Simulation summary

Calculations on Fe4GaAl3 (Pmmm) with r2SCAN yield a cell volume per atom of 13 Å³/atom.

Calculations on Al2S3 (No. 9) with r2SCAN+rVV10 yield a formation enthalpy of -1.2 eV/atom. As measured, Al2S3 (P61) has a formation enthalpy of -724 kJ/mol, or -1.501 eV/atom (single crystal, 298 K).